According to RPBE, the (101) face of GaCoLu [Pnma, #62] has an adsorption energy of intact N$_2$ (RPBE) of -1.02 eV.
At the r2SCAN, without spin-orbit coupling, over all directions level, Al$_2$BiLaO$_6$ [Cmc2$_1$, #36] shows an effective mass of electrons of 1.50 m0.
At the DFT (r2SCAN) level, Cu2AsO4 [I41/amd] shows a formation energy from the elements of -0.95 eV per atom.
At the r2SCAN+rVV10 level, SnZrCs₂Te₄ [Pbcm, #57] shows a ρ of 5.44 g/cm³, a formation energy ΔE$_{cp}$ relative to the most competing phases of 3 meV/atom and an E$_{coh}$ of 3.65 eV per atom.